DFT results

PBEsol gives HfTiNbN3 (#156) a min. optical phonon freq. at Γ (imag. as negative) of 128.7 cm-1.
optB88-vdW gives InAlTe3 (#160) a min. optical phonon freq. at Γ (imag. as negative) of -55.08 cm-1.
PBEsol gives SrAgIn2Sn (#107) a min. optical phonon freq. at Γ (imag. as negative) of 49.16 cm-1.
EAM (force field) gives W7Ag (#65) a min. optical phonon freq. at Γ (imag. as negative) of 36.32 cm-1.
PET-OMat-S (machine-learned potential) predicts that ScTa4Fe5 (#123) has a min. optical phonon freq. at Γ (imag. as negative) of 45.73 cm-1.
PET-OMat-S (machine-learned potential) gives MoNi2 (#191) a min. optical phonon freq. at Γ (imag. as negative) of 70.00 cm-1.
SevenNet-0 (machine-learned potential) predicts that ZrAu2Ga (#225) has a min. optical phonon freq. at Γ (imag. as negative) of 61.35 cm-1.
PBEsol gives Hf2MoSi2 (#127) a min. optical phonon freq. at Γ (imag. as negative) of 65.57 cm-1.